Simulation summary

1. HfO2 (Pca21), Mg on Hf's site next to Ta on Hf's site: PBE0 (remark: the host may rearrange around Mg_Hf–Ta_Hf(+2); a lower state of Mg_Hf–Ta_Hf(+2) may be missing; the host may rearrange around Mg_Hf(+1)) binding energy (positive if they attract) (Mg_Hf(+1) + Ta_Hf(+1) → Mg_Hf–Ta_Hf(+2)) 0.52 eV
2. ordered Hf0.5Zr0.5O2 (#7), pair made of an Al substitutional on Zr and a La substitutional on Hf, compositionally ordered alloy: PBE0 (remark: the host may rearrange around Al_Zr–La_Hf(+1); the host may rearrange around La_Hf(+1)) binding energy (positive if they attract) (Al_Zr(0) + La_Hf(+1) → Al_Zr–La_Hf(+1)) 1.42 eV
3. 4H-SiC (P63mc), Ge on Si's site next to interstitial C: HSE06 binding energy (positive if they attract) (Fermi level at the valence band's top) -0.10 eV, binding energy (positive if they attract) (Fermi level at mid-gap) -0.18 eV, binding energy (positive if they attract) (Fermi level at the conduction band's bottom) -0.20 eV, binding energy (positive if they attract) (between neutral defects) -0.28 eV
4. HfSiO4 (I41/amd), F on O's site next to a vacancy of Hf: r²SCAN binding energy (positive if they attract) (F_O(+1) + v_Hf(-2) → F_O–v_Hf(-1)) 2.04 eV
5. monoclinic zirconia (#14), pair made of a Hf substitutional on Zr and a Zr monovacancy: HSE06 (remark: Hf_Zr–v_Zr can rearrange into a lower defect; v_Zr can rearrange into a lower defect) binding energy (positive if they attract) (Fermi level at mid-gap) 0.08 eV, binding energy (positive if they attract) (Fermi level at the conduction band's bottom) 0.08 eV
6. diamond cubic silicon (#227), pair made of a substitutional Al dopant and a substitutional Sn dopant: HSE06 (remark: Al_Si–Sn_Si(0) may not be converged) binding energy (positive if they attract) (Al_Si(-1) + Sn_Si(0) + h⁺ → Al_Si–Sn_Si(0)) 0.17 eV
7. IGZO (#10), pair made of a Li substitutional on Zn and a N substitutional on O, compositionally ordered alloy: r²SCAN (remark: N_O(+4) may not be converged) binding energy (positive if they attract) (Li_Zn(-1) + N_O(+4) → Li_Zn–N_O(+3)) 1.03 eV
8. alpha-Al2O3 (R-3c), N on O's site next to a vacancy of Al: HSE06 (remark: N_O–v_Al(+1) can rearrange into a lower defect; N_O–v_Al can rearrange into a lower defect; v_Al can rearrange into a lower defect) binding energy (positive if they attract) (N_O(+1) + v_Al(0) → N_O–v_Al(+1)) 4.72 eV
9. α-quartz silica, pair made of a Zr substitutional on Si and the Na interstitial: HSE06 (remark: the host may rearrange around Zr_Si–Na_i(-1); the host may rearrange around Na_i(-1)) binding energy (positive if they attract) (Zr_Si(0) + Na_i(-1) → Zr_Si–Na_i(-1)) 1.10 eV
10. A-lanthanum oxide, pair made of a Ge substitutional on La and a La monovacancy: HSE06 (remark: the host may rearrange around Ge_La–v_La(+1); Ge_La–v_La can rearrange into a lower defect; the host may rearrange around v_La(0)) binding energy (positive if they attract) (Ge_La(+1) + v_La(0) → Ge_La–v_La(+1)) 0.58 eV
11. beta-Si3N4 (P63/m), C on N's site next to C on Si's site: r²SCAN binding energy (positive if they attract) (C_N(+1) + C_Si(+1) → C_N–C_Si(+2)) 0.66 eV, binding energy (positive if they attract) (C_N(+1) + C_Si(0) → C_N–C_Si(+1)) 0.95 eV, binding energy (positive if they attract) (C_N(0) + C_Si(0) → C_N–C_Si(0)) 1.14 eV, binding energy (positive if they attract) (C_N(-1) + C_Si(0) → C_N–C_Si(-1)) 1.06 eV, binding energy (positive if they attract) (C_N(-1) + C_Si(-2) → C_N–C_Si(-3)) 0.12 eV
12. zinc blende indium phosphide (#216), pair made of a Sn substitutional on In and a Zn substitutional on In: HSE06 binding energy (positive if they attract) (Fermi level at the valence band's top) 0.30 eV, binding energy (positive if they attract) (Fermi level at mid-gap) 0.30 eV, binding energy (positive if they attract) (Fermi level at the conduction band's bottom) 0.30 eV, binding energy (positive if they attract) (between neutral defects) 1.65 eV
13. cubic boron arsenide (#216), pair made of the H interstitial and the H interstitial: HSE06 binding energy (positive if they attract) (H_i(0) + H_i(0) → H_i–H_i(0)) 2.11 eV
14. beta-gallium oxide (#12), pair made of a F substitutional on O and a Hf substitutional on Ga: r²SCAN binding energy (positive if they attract) (F_O(+1) + Hf_Ga(+1) → F_O–Hf_Ga(+2)) -0.63 eV
15. wurtzite aluminum nitride (#186), pair made of a Si substitutional on Al and a N monovacancy: r²SCAN (remark: Si_Al–v_N(+4) may not be converged) binding energy (positive if they attract) (Si_Al(+1) + v_N(+3) → Si_Al–v_N(+4)) -1.62 eV
16. wurtzite GaN (P63mc), Be on Ga's site next to interstitial Be: HSE06 binding energy (positive if they attract) (Fermi level at the valence band's top) 1.57 eV, binding energy (positive if they attract) (Fermi level at mid-gap) 1.98 eV, binding energy (positive if they attract) (Fermi level at the conduction band's bottom) 1.98 eV, binding energy (positive if they attract) (between neutral defects) 4.77 eV
17. anatase titanium dioxide, pair made of a N substitutional on O and a N substitutional on O: HSE06 (remark: the host may rearrange around N_O(+3); a level of N_O–N_O may be missing) binding energy (positive if they attract) (N_O(-1) + N_O(+3) → N_O–N_O(+2)) 3.80 eV